First-principles data

tetragonal Hf5Zr2C7 (I4/mmm)
functional: HISS
DOS near EF (about ±0.4 eV): 0.085 states/eV per atom

cubic TiNiCuZn (F-43m), Zr-on-Ti substitution, 1 in 8
functional: vdW-DF-cx
DOS near EF (about ±0.4 eV): 0.694 states/eV per atom

TiPd5Sb (P4/mmm), neutral Ti vacancy, 28-atom cell
functional: HSEsol
DOS near EF (about ±0.4 eV): 0.238 states/eV per atom

A15 Nb3Ir, Rh-on-Nb substitution, 1 in 24
functional: r²SCAN
DOS near EF (about ±0.4 eV): 0.706 states/eV per atom